Calculated properties

orthorhombic Cu₃Al (Pmmn, orthorhombic), Ga-on-Cu substitution (Ga(Cu)) (site 1 of 2), 1 out of 24 by DFT-PBEsol → substitution energy E_sub 0.05 eV
hexagonal HfRh₃Ge₂ (P6₃/mmc, hexagonal), Nb-on-Hf substitution (Nb(Hf)), 1 out of 6 by r2SCAN+SOC → substitution energy E_sub 1.47 eV
tetragonal ordered Hf₀.₅Ti₀.₅B₂ (I4̄m2, tetragonal), Nb-on-Ti substitution (Nb(Ti)), 1 out of 9 by PET-OMat-S (machine-learned potential) → substitution energy E_sub 0.57 eV
hexagonal Hf₄InN₃ (P6₃/mmc, hexagonal), P-on-N substitution (P(N)) (site 2 of 2), 1 out of 18 by DFT-r2SCAN (remark: doubtful) → substitution energy E_sub 2.64 eV